DFT results

- CsK2PdO2 [Pnnm]: HSE computed lowest direct bandgap 1.90 eV
- Na2CaMgF6 [P21/c]: r²SCAN computed lowest direct bandgap 7.73 eV
- Fe3O2F4 [Cmmm]: HSE computed lowest direct bandgap 1.96 eV
- K2HoPuO6 [Fm-3m]: r²SCAN (remark: 4f levels left out) computed lowest direct bandgap 2.13 eV, computed energy gap including spin-orbit interaction 1.62 eV